Within PBEsol, Y2C3N6 (C2/m) (-2.4% isotropic strain within the (001) plane) (remark: doubtful) is found to have a harmonic mean of the directional hole effective masses of 1.446 m_0.
Cs5AuO2S (P4/mmm) was studied in PBEsol (remark: doubtful), where its harmonic mean of the directional hole effective masses equals 1.671 m_0.
Within PBEsol, chalcopyrite silver gallium sulfide (I-42d) (-1.6% isotropic strain within the (100) plane) is found to have a harmonic mean of the directional hole effective masses of 0.364 m_0, an E_strained − E_unstrained of 2.341 meV per atom and a mean in-plane stress (negative in compression) of -1.055 GPa.
Within rVV10, C20H8Br2Mn2O8S2 (P-1) (remark: doubtful) is found to have a harmonic mean of the directional hole effective masses of 4.416 m_0.
Within PBEsol+U, Li3AgI4 (Amm2) is found to have a harmonic mean of the directional hole effective masses of 0.829 m_0.
Within r²SCAN, RbBaCl3 (P4/mbm) (remark: doubtful: two programs disagree under PBEsol) is found to have a harmonic mean of the directional hole effective masses of 2.794 m_0.
Pb2ZrO2Se2 (I4/mmm) was studied in SOGGA, where its harmonic mean of the directional hole effective masses equals 0.256 m_0.
Within mTASK, Ca2CdO3 (C2/c) (remark: doubtful) is found to have a harmonic mean of the directional hole effective masses of 1.682 m_0.
When unstrained ZnSe (F-43m) is measured, the hole mass is 0.6 m_e (density-of-states). Within GLLB-SC, wurtzite zinc selenide (P6_3mc) (uniaxial strain ∥ [1-100]: -2.25%, transverse dimensions constant) is found to have a harmonic mean of the directional hole effective masses of 0.355 m_0.
Within optB88-vdW, Mg4CdZnS6 (P2/m) (at 8 GPa) is found to have a harmonic mean of the directional hole effective masses of 0.755 m_0.
Ba2In3GaO8 (P3) was studied in PBEsol, where its harmonic mean of the directional hole effective masses equals 0.876 m_0.
Within r²SCAN, KLaSn2O6 (P4/mmm) (-2.4% uniaxial strain along [100]) (remark: doubtful) is found to have a harmonic mean of the directional hole effective masses of 2.709 m_0.